Calculated properties

[DFT-r2SCAN] LiEuSn intermetallic [P6̄m2, no. 187]: volumetric mass density = 5.80 g cm⁻³, E_hull (compound itself excluded from the hull) = -7 meV atom⁻¹, cohesive energy per atom = 2.99 eV/atom, DOS(EF) = 0.93 per eV per atom
[DFT-r2SCAN] LaSeF [P6₃/mmc, no. 194]: volumetric mass density = 6.18 g cm⁻³, E_hull (compound itself excluded from the hull) = -19 meV atom⁻¹, cohesive energy per atom = 5.79 eV/atom
[r2SCAN+rVV10] wurtzite CdSe [P6₃mc, no. 186]: volumetric mass density = 5.59 g cm⁻³, E_hull (compound itself excluded from the hull) = -376 meV atom⁻¹, cohesive energy per atom = 2.74 eV/atom; vs experiment: density = 5.66 g/cm³, cohesive energy = 108.8 kcal/mol, or 2.359 eV per atom (atomization energy per formula unit)
[DFT-r2SCAN] Ba₂Ta₁₅O₃₂ (barium tantalum oxide) [R3̄, no. 148]: volumetric mass density = 9.30 g cm⁻³, E_hull (compound itself excluded from the hull) = -17 meV atom⁻¹, cohesive energy per atom = 7.39 eV/atom, DOS(EF) = 0.20 per eV per atom
[r2SCAN+rVV10] AsTeSe [C2/m, no. 12]: volumetric mass density = 5.72 g cm⁻³, E_hull (compound itself excluded from the hull) = 63 meV atom⁻¹, cohesive energy per atom = 2.77 eV/atom, DOS(EF) = 0.06 per eV per atom
[DFT-r2SCAN] Hf₂Ta₂C₃ (hafnium tantalum carbide) [C2/m, no. 12]: volumetric mass density = 13.48 g cm⁻³, E_hull (compound itself excluded from the hull) = 39 meV atom⁻¹, cohesive energy per atom = 8.24 eV/atom, DOS(EF) = 0.28 per eV per atom
[DFT-r2SCAN] Al₂Ge₂O₇ [P2₁/c, no. 14]: volumetric mass density = 4.14 g cm⁻³, E_hull (compound itself excluded from the hull) = 73 meV atom⁻¹, cohesive energy per atom = 5.60 eV/atom
[DFT-r2SCAN] ordered Mg₀.₂₅Zn₀.₇₅S [P3m1, no. 156]: volumetric mass density = 3.57 g cm⁻³, E_hull (compound itself excluded from the hull) = 19 meV atom⁻¹, cohesive energy per atom = 3.37 eV/atom
[DFT-r2SCAN] Pr₂Zn₇Al intermetallic [P4̄m2, no. 115]: volumetric mass density = 6.73 g cm⁻³, E_hull (compound itself excluded from the hull) = 4 meV atom⁻¹, DOS(EF) = 0.52 per eV per atom
[r2SCAN+rVV10] La₅ZnTe₄ (lanthanum zinc telluride) [I4/m, no. 87]: volumetric mass density = 6.36 g cm⁻³, E_hull (compound itself excluded from the hull) = 11 meV atom⁻¹, cohesive energy per atom = 4.81 eV/atom, DOS(EF) = 0.49 per eV per atom
[DFT-r2SCAN] Mg₂ZrCu intermetallic [I4/mmm, no. 139]: volumetric mass density = 4.41 g cm⁻³, E_hull (compound itself excluded from the hull) = 15 meV atom⁻¹, cohesive energy per atom = 3.33 eV/atom, DOS(EF) = 0.47 per eV per atom
[r2SCAN+rVV10] TlSeS₂ [P1, no. 1]: volumetric mass density = 5.14 g cm⁻³, E_hull (compound itself excluded from the hull) = 71 meV atom⁻¹, cohesive energy per atom = 2.92 eV/atom